Computed values

PBEsol run on monoclinic Pb3ZrTiSnO9 in Pm finished: volume = 13.6 A^3/atom
PBE run on Co6MoSi6 in P6/mmm, (10-11) surface, 7.3 Å film finished: DOS near EF (about ±0.2 eV) = 0.804 states/eV per atom
MACE-MPA-0 (machine-learned potential) run on tetragonal ordered InP0.75As0.25 in I-42m, neutral vacancy on the As sublattice, 32-atom simulation cell, with respect to the elemental phases finished: E_f = 2.10 eV
rev-vdW-DF2 run on hexagonal BP (boron phosphide) in P-6m2 finished: lattice parameter a = 3.212 Å, length of lattice vector c = 7.200 Å, density = 2.157 g/cm³, average distance from each atom to its closest neighbor = 1.855 Å, mean interlayer spacing ⟨d⟩ = 3.600 Å; vs lab value: BP (zincblende, F-43m): density = 2.9693 g/cm³
PBEsol+D3(BJ) run on willemite-II silicon nitride, O substitutional on N, 1 of 16 replaced (remark: doubtful: it includes the strain energy of another functional's geometry) finished: energy of substitution = 1.16 eV
PBEsol run on trigonal TlAlPAs in P3m1, Cd substitutional on Tl, 1 of 9 replaced finished: lattice parameter a = 4.073 Å, length of lattice vector c = 6.842 Å, mean distance between the dopant and its 4 nearest neighbours = 2.554 Å, volume change per atom = -1.188 %
PET-OMat-S (machine-learned potential) run on tetragonal MgZn2S2Se in I-4m2 (remark: without LO-TO splitting) finished: maximum zone-center phonon frequency (no LO-TO splitting) = 350 cm-1
LDA run on rhombohedral Sc2YInO6 in R3 finished: ΔHf = -3.42 eV per atom
rVV10 run on pyrite-type copper diselenide finished: DOS near EF (about ±0.4 eV) = 0.564 states/eV per atom
PET-OMat-S (machine-learned potential) run on monoclinic In2Ga3AlSb6 in Cm finished: isotropic shear modulus μ (Hill approximation) = 23.04 GPa, polycrystalline Young's modulus (Hill) = 58.26 GPa, highest Γ-point phonon frequency of the simulation cell = 290.1 cm-1
vdW-DF2 run on tetragonal BaO2 in I4/mmm, Lu substituting for Ba, 1 in 8 finished: net spin magnetisation per cell = 1 μ_B, maximum spin magnetic moment on a single atom = 0.518 μ_B
PBEsol run on A-type scandium oxide (0001) surface, 5.5 Å thick layer finished: average distance from each atom to its closest neighbor = 2.109 Å, z_max − z_min of the slab's atomic positions = 4.051 Å, shortest interatomic distance = 2.042 Å
PBE run on cubic Ta4SiC3 in Pm-3m finished: aggregate shear-wave velocity VS = 3.486 km s⁻¹, Debye temperature derived from elastic moduli = 494.3 K
SevenNet-l3i5 (machine-learned potential) run on orthorhombic ordered Zr0.5Ti0.5Si (100) surface in Pmn21, 5.6 Å thick layer finished: surface energy per unit area = 1.84 J/m²
PBE run on orthorhombic ordered Zr0.25Hf0.75O2 in C222 finished: Debye temperature derived from elastic moduli = 351.0 K
r2SCAN run on rock-salt TiC in Fm-3m, (001) surface, 17.2 Å film finished: surface energy per unit area = 1.78 J/m²; vs lab value: TiC (Fm-3m): mean surface energy = 1.19 J/m² (polycrystal)